Simulation summary

dilithium telluride (Li2Te) (Pnma) / r²SCAN+rVV10 / heat of formation: -1.14 eV per atom; vs lab value: Li2Te (Fm-3m): formation enthalpy -355.64 kJ/mol (298.15 K)
Na9Ir8O24 (R-3) / r2SCAN meta-GGA / heat of formation: -1.20 eV per atom
Li3Pr8CuTa4O24 (P-1) / r2SCAN meta-GGA / heat of formation: -3.25 eV per atom
KCr20S32 (P2/m) / r2SCAN meta-GGA / heat of formation: -1.02 eV per atom
KBa7Bi3Te3 (R3) / r²SCAN+rVV10 / heat of formation: -1.53 eV per atom
LuSc2WRu4 (I4/mmm) / r2SCAN meta-GGA / heat of formation: -0.45 eV per atom
NiRh2 (Immm) / r2SCAN meta-GGA / heat of formation: 0.04 eV per atom
strontium tellurate (SrTeO4) (Pbcn) / r2SCAN meta-GGA / heat of formation: -1.99 eV per atom